Sr2CaTe3 (P-3m1) by r2SCAN + SOC -> undoped carriers of each sign (900 K) 1.2e+15 per cm³